First-principles data

monoclinic Ge₈S₃SeTe₄ [Cm]
functional: PET-OMat-S (machine-learned potential)
heat of formation: -0.14 eV atom⁻¹

cubic IrV₃ [Fm-3m]
functional: HSE06
remark: doubtful: it includes the strain energy of another functional's geometry
heat of formation: -0.55 eV atom⁻¹

Nb3WMo2 [Imma]
functional: r2SCAN+SOC
remark: doubtful: it includes the strain energy of another functional's geometry
heat of formation: -0.10 eV atom⁻¹

monoclinic LaCaSrBaTe₄ [P2/m]
functional: PBEsol+D3(BJ)
remark: doubtful: it includes the strain energy of another functional's geometry
heat of formation: -1.63 eV atom⁻¹

orthorhombic NbLa₃O₇ [C222₁]
functional: r²SCAN
heat of formation: -3.57 eV atom⁻¹

monoclinic In₄Mg₄Ba₅ [C2/m]
functional: HSE06
remark: doubtful: it includes the strain energy of another functional's geometry
heat of formation: -0.32 eV atom⁻¹

Au4InSnSb2 [I4/mmm]
functional: HSE06
remark: doubtful: it includes the strain energy of another functional's geometry
heat of formation: -0.04 eV atom⁻¹

trigonal Ga₄In₂P₅As [P3m1]
functional: PBEsol+D3(BJ)
heat of formation: -0.25 eV atom⁻¹

Al₅Lu₃O₁₂ garnet
functional: AM05
remark: doubtful: it includes the strain energy of another functional's geometry
heat of formation: -3.25 eV atom⁻¹

rhombohedral Tl₄Ca₄S₄BrCl₃ [R3m]
functional: vdW-DF-C09
remark: doubtful: it includes the strain energy of another functional's geometry
heat of formation: -1.82 eV atom⁻¹

monoclinic ZnHg₂Cd₂Se₂S₃ [Cm]
functional: HSE06
heat of formation: -0.57 eV atom⁻¹

Ca2PN3 [Cmce]
functional: HSE06
heat of formation: -1.17 eV atom⁻¹